Crystal; Symmetry; System; Method; Remark; Highest phonon wavenumber at q = 0 (without LO–TO splitting) [1/cm]
AlBN2; P3m1, trigonal; -3.6% biaxial strain in the (0001) plane; PBE; without LO-TO splitting; 1014